Calculations on Ga5AlP5As (space group Cm) (+1% biaxial strain in the (001) plane) with LDA yield a d_max from Al to its first coordination shell of 2.506 Å and a strain component in the direction normal to (001) of -0.701 %.
Calculations on omega-Ti with GGA-PBE (remark: without LO-TO splitting) yield a highest-frequency Γ mode without LO–TO splitting of 212 cm^-1.
With revPBE+D3(BJ), we obtain for LaLuO3 (space group R-3c) (at 4 GPa) a direction-averaged hole mass m_h (harmonic mean) of 0.939 m0.
Calculations on CoNiSi2 (space group Pmc2_1) with r²SCAN yield a calculated band-gap energy of 0.00 eV.
With RPBE, we obtain for Mn3FeNi12 (space group P4/mmm) (+3% biaxial strain in the (001) plane) a net spin moment of 1.21 μB/atom.
Calculations on FeNiO3 (space group R-3) with PBE+rVV10L (remark: doubtful: it includes the strain energy of another functional's geometry) yield a formation energy from the elements of -1.13 eV atom⁻¹.
With GGA-PBEsol, we obtain for Nb2WVO8 (space group Cmm2) (-4.5% biaxial strain parallel to (001), zero out-of-plane strain) a calculated band-gap energy of 0.00 eV.
Calculations on TiSi5C6 (space group P3m1) with GGA-PBEsol yield an a-axis length of 3.113 Å, a lattice constant c of 15.45 Å, a mass density of 3.336 g/cm^3, an average nearest-neighbor distance of 1.902 Å, a shortest bond length from Ti to its first coordination sphere of 1.980 Å and a d_max from Ti to its first coordination shell of 2.059 Å.
With GGA-PBEsol, we obtain for ordered YSc0.5In1.5N3 (space group C2) (+1.6% [001] uniaxial strain) a calculated lowest direct bandgap of 1.309 eV.
With rVV10, we obtain for GeIn3SbSe7 (space group P3m1) (-1.5% (0001) biaxial strain) a strain component in the direction normal to (0001) of 1.628 %.
Calculations on ScInGa2O6 (space group R3) (-2.4% [1-100] uniaxial strain) with MACE-MPA-0 (machine-learned potential) yield a volume of 11.2 Å3/atom.
With HSE06@PBE, we obtain for a sheet of HfSSe an IP of 6.16 eV.
Calculations on Ga2InBAs4 (space group Pm) (+1.2% (001) biaxial strain) with SevenNet-l3i5 (machine-learned potential) yield a total energy per atom referenced to zero strain of 1.803 meV atom⁻¹ and a direction-averaged in-plane stress σ_ip (positive for tension) of 1.067 GPa.
Calculations on CoPtSi2 (space group P4mm) with WC (remark: doubtful) yield a DOS within ~0.2 eV of E_F of 0.494 states/eV per atom.
Calculations on NbMo3S8 (space group Pmm2) with r²SCAN+D3(BJ) yield a d_max from Nb to its first coordination shell of 2.449 Å.
Calculations on WReS4 (space group P-3m1) with PBE+D3(BJ) yield a formation energy from the elements of -0.68 eV atom⁻¹.
Calculations on perovskite RbMnF3 (space group Pm-3m) with GGA-PBEsol yield a calculated band-gap energy of 2.62 eV.
With SevenNet-0 (machine-learned potential), we obtain for InGa2AlSb4 (space group R3m) a Voigt–Reuss–Hill shear modulus of 14.31 GPa, an isotropic Young's modulus in the Voigt–Reuss–Hill (VRH) scheme of 38.45 GPa, a C11 of 60.10 GPa, a C12 of 31.43 GPa, a C13 of 30.26 GPa and a C33 of 64.53 GPa.
Calculations on YGaAl2N4 (space group P2/m) with GGA-PBEsol yield a formation energy from the elements of -1.05 eV atom⁻¹.
With GFN1-xTB (tight binding), we obtain for Ge2Si (space group I-4m2) (-1% biaxial strain in the (001) plane) a calculated lowest direct bandgap of 0.453 eV.
Calculations on ordered Hg0.5Zn0.5S (space group P3m1) with TASK yield a conduction-band effective mass of 0.17 m0.
Calculations on a sheet of WPBr with r²SCAN (remark: doubtful) yield an electron affinity (EA) of 5.72 eV.
Calculations on a nanosheet of WPI (biaxial in-plane strain ε = -3%) with MACE-MPA-0 (machine-learned potential) yield a total energy per atom referenced to zero strain of 23.45 meV atom⁻¹ and an avg. in-plane σ_2D (tension > 0) of -3.623 N/m.
With GGA-PBE, we obtain for ordered W0.5Mo0.5O3 (space group Pmma) an a-axis length of 7.540 Å, a cell length b of 7.539 Å, a lattice constant c of 4.066 Å, a mass density of 5.399 g/cm^3 and an average nearest-neighbor distance of 1.822 Å.
With GGA-PBEsol, we obtain for CaNdV2O5 (space group P4/mmm) (same cell size and shape as BaNdV2O5) a maximum site-projected spin moment of 3.017 μ_B.
Calculations on hexagonal NiS (-1.2% (0001) biaxial strain) with GGA-PBEsol yield a lowest q = 0 optical phonon frequency ν_opt (minus sign if imaginary) of 112.2 cm^-1.
With GGA-PBEsol, we obtain for VMoZn6 (space group P4/mmm) (+2.4% (100) biaxial strain) a volume of 13.8 Å3/atom.
With GGA-PBE, we obtain for ordered Rb0.5K0.5LaTe2 (space group C2/m) (+1.5% [001] uniaxial strain) a volume of 41.0 Å3/atom.
Calculations on ordered CoAuIn1.5Al1.5 (space group Pm) (-2.4% (001) biaxial strain) with LDA yield a volume of 16.7 Å3/atom.
Calculations on ordered BaHf0.5Zr0.5O3 (space group Fm-3m) (under an applied pressure of 6 GPa) with GGA-PBE yield a volume of 14.5 Å3/atom.
Calculations on CdZn2Te3 (space group P3m1) (-1% [1-100] uniaxial strain) with GGA-PBE (remark: doubtful) yield a static k value of 12.4.
Calculations on a nanosheet of Ga3P3H2 with GGA-PBEsol yield a direction-averaged hole mass m_h (harmonic mean) of 0.221 m0.